DFT results

Ag<sub>8</sub>Au<sub>2</sub>Sn [C2/m, no. 12] by r2SCAN meta-GGA => ratio of absorption cross-section to particle volume for a small sphere suspended in water at wavelengths of 400 to 700 nm 28 μm²/μm³, ratio of absorption cross-section to particle volume for a small sphere suspended in water at wavelengths of 700 to 1350 nm 1.8 μm²/μm³
Ag<sub>3</sub>Al<sub>4</sub> [Imm2, no. 44] by r2SCAN meta-GGA => ratio of absorption cross-section to particle volume for a small sphere suspended in water at wavelengths of 400 to 700 nm 9.1 μm²/μm³, ratio of absorption cross-section to particle volume for a small sphere suspended in water at wavelengths of 700 to 1350 nm 1.8 μm²/μm³
Ag<sub>12</sub>Ga<sub>3</sub>Sn [P4/mmm, no. 123] by r2SCAN meta-GGA => ratio of absorption cross-section to particle volume for a small sphere suspended in water at wavelengths of 400 to 700 nm 25 μm²/μm³, ratio of absorption cross-section to particle volume for a small sphere suspended in water at wavelengths of 700 to 1350 nm 1.3 μm²/μm³
Mg<sub>2</sub>Au<sub>3</sub>Ga<sub>2</sub> [C2/m, no. 12] by r2SCAN meta-GGA => ratio of absorption cross-section to particle volume for a small sphere suspended in water at wavelengths of 400 to 700 nm 12 μm²/μm³, ratio of absorption cross-section to particle volume for a small sphere suspended in water at wavelengths of 700 to 1350 nm 4.0 μm²/μm³
BaMgAgAl<sub>2</sub> [Imm2, no. 44] by r2SCAN meta-GGA => ratio of absorption cross-section to particle volume for a small sphere suspended in water at wavelengths of 400 to 700 nm 18 μm²/μm³, ratio of absorption cross-section to particle volume for a small sphere suspended in water at wavelengths of 700 to 1350 nm 6.0 μm²/μm³
CaTaRh<sub>2</sub> [P4/mmm, no. 123] by r2SCAN meta-GGA => ratio of absorption cross-section to particle volume for a small sphere suspended in water at wavelengths of 400 to 700 nm 14 μm²/μm³, ratio of absorption cross-section to particle volume for a small sphere suspended in water at wavelengths of 700 to 1350 nm 6.2 μm²/μm³
La<sub>5</sub>GeBi<sub>4</sub> [I4/m, no. 87] by r2SCAN+rVV10 => ratio of absorption cross-section to particle volume for a small sphere suspended in water at wavelengths of 400 to 700 nm 13 μm²/μm³, ratio of absorption cross-section to particle volume for a small sphere suspended in water at wavelengths of 700 to 1350 nm 8.5 μm²/μm³
hexagonal Laves phase HfFe<sub>2</sub> by r2SCAN meta-GGA => ratio of absorption cross-section to particle volume for a small sphere suspended in water at wavelengths of 400 to 700 nm 12 μm²/μm³, ratio of absorption cross-section to particle volume for a small sphere suspended in water at wavelengths of 700 to 1350 nm 3.7 μm²/μm³